Calculated properties

Formula, Symmetry, System, Functional, Result
orthorhombic NbIrGe, "Pnma, #62", -, r²SCAN, total magnetic moment per atom 0.00 μ_B/atom
ZnV2O6, Pbcn, -, r2SCAN+U, formation energy from the elements -2.20 eV per atom
half-Heusler LaPdBi, -, temperature: 300, PBEsol, lattice thermal conductivity κl parallel to c at room temperature from Boltzmann transport calculations with the PBEsol functional 3.52 W m-1 K-1
monoclinic AgCoF₅, "C2/c, #15", -, r2SCAN+U, "maximum local moment m_max 3.05 μB; spontaneous magnetization 0.00 T; lowest energy among non-FM spin configurations, referenced to FM -120 meV per magnetic atom"
monoclinic TeSe₂, "C2, #5", -, r2SCAN+rVV10, total magnetic moment per atom 0.00 μ_B/atom
KScTe4, P4/nbm, -, HSE06, computed Eg^dir 1.24 eV
monoclinic Na₂Ba₃(CN₂)₄, "P2₁/c, #14", -, r2SCAN+rVV10, formation energy from the elements -0.90 eV per atom
tetragonal Mg₂Rh₅SiB₂, "P4/mbm, #127", -, r²SCAN, total magnetic moment per atom 0.00 μ_B/atom